We ran MACE-MPA-0 (machine-learned potential) on delta-MoN [P63mc] (-1% uniaxial strain along [0001]) and found that its E_strain is 1.821 meV atom⁻¹ and its uniaxial stress (tension positive) is -5.877 GPa.
When AlGa6P2As5 [Cm] (+1% strain along the [100] axis, no transverse cell relaxation) is calculated with SevenNet-l3i5 (machine-learned potential), the E_strain is 0.704 meV atom⁻¹ and the uniaxial stress (tension positive) is 0.992 GPa.
We ran PET-OMAD-S (machine-learned potential) on an atomically thin sheet of MoWS4 (+1% in-plane biaxial strain) and found that its E_strain is 3.065 meV atom⁻¹ and its mean in-plane stress (σxx + σyy)/2 (negative in compression) is 1.696 N/m.
We ran Stillinger-Weber (force field) on Zn2CdSeTe2 [Cm] ((010) biaxial strain, ε = -1.2%) and found that its E_strain is 2.582 meV atom⁻¹ and its mean biaxial stress (tension positive) is -1.236 GPa.
When CuMnSb [I-4m2] (+1.5% biaxial strain in the (110) plane) is calculated with MACE-MPA-0 (machine-learned potential), the E_strain is 2.315 meV atom⁻¹ and the mean biaxial stress (tension positive) is 1.291 GPa.
We ran PET-OMAD-S+D3(BJ) (machine-learned potential) on ZnSn2CaO4 [I4mm] ((001) biaxial strain, ε = +1%) and found that its E_strain is 1.391 meV atom⁻¹ and its mean biaxial stress (tension positive) is 1.322 GPa.
We ran GGA-PBE on Ga5P4As [R3m] (+3% shear strain between [0001] and [1-100]) and found that its E_strain is 2.568 meV atom⁻¹ and its τ_shear is 1.273 GPa.
When Ti2AlCuO6 [R3] ((0001) biaxial strain, ε = -0.75%) is calculated with rigid-ion Morse (force field), the E_strain is 1.542 meV atom⁻¹ and the mean biaxial stress (tension positive) is -3.513 GPa.